Q: What does LDA give for Al8P7As (space group Cm)?
A: The calculated bandgap energy is 1.35 eV.

Q: What does r2SCAN+rVV10 give for platinum ditelluride (space group P-3m1)?
A: The D(E) averaged from about 0.2 eV below to about 0.2 eV above EF is 0.380 states/eV per atom.

Q: What does PBEsol+SOC give for a sheet of SnSSe (+2.4% uniaxial strain along a shortest lattice vector) (remark: doubtful)?
A: The EA is 5.61 eV.

Task: estimate the r²SCAN result for TiNb2Mo5 (space group Cm) (-0.8% biaxial strain in the (001) plane).
Answer: D(E) averaged from about 0.2 eV below to about 0.2 eV above EF 0.643 states/eV per atom, elastic strain energy 2.678 meV atom⁻¹ and mean in-plane stress (negative in compression) -3.034 GPa